Computed values

Calculations on the reaction Si-H* + SiMe3Cl → Si-SiMe3* + HCl (ligand exchange on a hydrogen-ended surface) on H-passivated Si(100)-(2×1), each dimer atom bonded to one H (1.18 nm² simulation cell) with HSE06-D3(BJ)//r2SCAN+rVV10 (remark: not checked against measurements) yield an activation barrier (from the adsorbed state) of 1.83 eV, a transition-state energy (relative to the separated reactants) of 1.40 eV, a reverse barrier (from the adsorbed products) of 0.85 eV and an overall barrier (largest rise from any state to a later one, desorption included) of 1.83 eV.
Calculations on interstitial H in amorphous InGaZnO4 of low density (4.75 g/cm³) (charge -1, with H bonded to In at 1.90 Å, In at 1.92 Å, and 2.67 Å from the nearest O) with r2SCAN (remark: a learned potential made the glass; this method's wavenumbers just missed their lab check) yield a highest harmonic wavenumber of H of 1496 cm-1 and a Bader charge of H of -0.46 e.
Calculations on an In atom (bonded to 5 O; 2.78 Å from the defect) at interstitial H (charge +1; as a hydroxyl; nearest metals Ga at 2.5 Å, In at 2.5 Å, In at 2.6 Å, Ga at 2.7 Å and In at 2.8 Å) in a-In–Ga–Zn–O with cation ratio In:Ga:Zn = 4:2:3 with r2SCAN (remark: such values missed their lab check, which had only other elements; a learned potential made the glass) yield a quadrupole coupling C_Q of ¹¹⁵In of 188 MHz and a field-gradient asymmetry η of 0.83.
Calculations on a polycrystalline fcc Au interconnect line with 0.5 nm of nonconducting liner (trench twice as deep as wide, 295 K, diffuse (p = 0) walls, grain length equal to conductor width) with PBEsol + spin-orbit coupling + a Boltzmann-Landauer line model (remark: not checked against measurements; some of the line model's inputs missed their lab checks; the grain boundaries' resistance may not be converged; the grain boundaries' resistance may depend on the cell) yield a resistance per length (8 nm wide trench) of 1400 Ω/μm, a resistance per length (10 nm wide trench) of 712 Ω/μm, a resistance per length (15 nm wide trench) of 219 Ω/μm, a resistance per length (20 nm wide trench) of 98.7 Ω/μm and a resistance per length (50 nm wide trench) of 9.29 Ω/μm.
With LAK on r2SCAN geometries, we obtain for an O atom (bonded to 1 In and 3 Zn at 1.95 to 2.14 Å) in amorphous In-Zn mixed oxide with a molar In-to-Zn ratio of 1:1 (non-defective cell, melt-quench realization 2) (remark: such values missed their lab check; a learned potential made the glass) a quadrupole coupling C_Q of ¹⁷O of -1.68 MHz.
Calculations on the mean spectrum of 8 random O atoms in a-In–Ga–Zn–O with cation ratio In:Ga:Zn = 2:1:2 (quenched, defect-free, sample ID 2, 1 eV broadening applied, energy calibrant: measured ZnO peak) with LAK with a full core hole on r2SCAN geometries (remark: not checked against measurements; a learned potential made the glass) yield a peak cross-section of the O K-edge absorption (1st of 2 peaks) of 0.92 Mb and a peak cross-section of the O K-edge absorption (2nd of 2 peaks) of 0.79 Mb.
With PBEsol + Landauer transport, we obtain for interstitial O at the asymmetric 35.4° grain boundary (1 -4 1)/(-11 -4 5) (Σ27) in bcc W (site ranked 12 of 88 from the most stable by a learned potential, 0.78 solute atoms per nm²) (remark: the same calculation in r2SCAN missed its lab check on pure metals' clean boundaries) a specific resistance added to the clean boundary's of -0.019 fΩ m², a specific resistance of 1.35 fΩ m², a mean electron reflection probability (incident from the (1 -4 1) grain) of 56.2 %, a mean electron reflection probability (incident from the (-11 -4 5) grain) of 55.4 % and a Landauer conductance per area of 0.4147 ×10¹⁵ S/m².
Calculations on an interstitial Ni atom in OSG (SiCOH) with two methyl groups per three Si atoms (charge state 0, averaged over the lowest-energy site in each cell) with r2SCAN (remark: the glass is a bond-switching model) yield a Bader charge of Ni of 0.20 e and a net spin moment of 0 μB.
Calculations on tetragonal (P42/nmc) Hf0.5Zr0.5O2 doped with 6.25 at.% Ge (cation basis) (in-plane lattice fixed to the polar phase's (111) plane at -1% biaxial strain, most stable orientation of this phase, one Hf15Zr15Ge2O64 special quasirandom structure) with PBEsol (remark: not checked against measurements; the tetragonal cell is distorted, and is tetragonal only on average) yield a mean optical permittivity of 5.24.
With RPBE//rev-vdW-DF2, we obtain for the surface reaction CH2CH(a) → CH2(a) + CH(a) over Al-terminated TiAl(110) (γ phase) (remark: not checked against measurements) a reaction energy (each species adsorbed separately) of -0.51 eV.
Calculations on the reaction Ta(Cp)* → Ta* + (Cp)* on Si-terminated TaSi2(10-12) with harmonic transition-state theory on optB88-vdW//rev-vdW-DF2 (remark: the same calculation in rev-vdW-DF2 missed its lab check on barriers; the saddle has no imaginary mode on a rigid slab; DFT didn't follow the whole path) yield a log10 of the forward rate constant in s⁻¹ (200 °C) of -13.4, a log10 of the forward rate constant in s⁻¹ (300 °C) of -8.7 and a log10 of the forward rate constant in s⁻¹ (400 °C) of -5.4.
Calculations on a surface Ru atom (bonded to O and 9 Ru, and to C of the adsorbate; 1.1 Å below the adsorbate-free surface's top heavy atom) beside reacted CF2 (split into CF (on Ru) and F (on Ru)) on Ru(0001)-(2×2) with 0.25 ML of O in hcp sites (adsorbate coverage of 0.99 per nm²) with r2SCAN ΔSCF on r2SCAN+rVV10 geometries (remark: its lab check passed, but had no case like this; other products may be lower) yield a core-level Ru 3d5/2 binding energy (from the Fermi level, calibrated to one measured line) of 280.12 eV, a core-level Ru 3d5/2 binding-energy shift (relative to the substrate's own line) of 0.12 eV, an initial-state part of the Ru 3d5/2 shift (relative to the substrate's own line) of 0.14 eV and a final-state (screening) part of the Ru 3d5/2 shift (relative to the substrate's own line) of -0.02 eV.
With PBE0-D3(BJ), we obtain for gaseous TiCl2(NMe2)2 a dipole moment of 4.34 D, a HOMO energy of -6.96 eV, a calculated HOMO-LUMO gap of 5.06 eV, a zero-point energy of 437.5 kJ/mol, a standard entropy at 298 K of 497 J/(mol K) and a harmonic wavenumber of the strongest infrared band of 2998 cm-1.
With r2SCAN+rVV10, we obtain for the etch step *TiCl + HCl(g) → *TiCl-Cl + H (on 1 O) (HCl splitting its H-Cl bond; once the site has reacted with 1 HCl) on bare anatase TiO2(101) surface (in-plane supercell area: 1.16 nm2) (remark: not checked against measurements) an adsorption energy before reaction (negative if bound) of -0.74 eV.
Calculations on a shorted capacitor of tetragonal (P4mm) BaTiO3 (001) between RuO2-ended SrRuO3(001) electrodes (17 cation planes thick, ending in BaO, cubic perovskite SrRuO3 strained to fit the film, abrupt single-domain model, with Ca in place of all the outermost cations at its top interface) with RPBE on r2SCAN+rVV10 geometries (remark: not checked against measurements) yield an energy difference between the polarities (polarized up minus down) of -0.06 J/m².
With PBEsol on r2SCAN geometries, we obtain for W2C (space group P-31m) a formation energy (against diamond) of -0.08 eV per atom.